Simulation summary

oxygen vacancy with incorporated hydrogen near the interface between amorphous HfO2 and the amorphous Al2O3 beneath it, 0.1 Å into the amorphous Al2O3 from interface 1; hybrid DFT (HSE06) (remark: one site in one model; the passivant doesn't stay bonded at the defect; its depth differs with its charge; this method missed its lab check); (+3/+1) charge transition level above the VBM of amorphous HfO2: 3.49 eV
an O vacancy with added 2 H near the interface of amorphous HfO2 on amorphous SiO2 (model 2), 1.0 Å into the amorphous HfO2 from interface 1; TASK (remark: one site in one model; a metastable level in HSE06; the same calculation in HSE06 missed its lab check); (+2/+1) charge transition level above the VBM of amorphous HfO2: 4.35 eV; (+1/0) charge transition level above the VBM of amorphous HfO2: 0.83 eV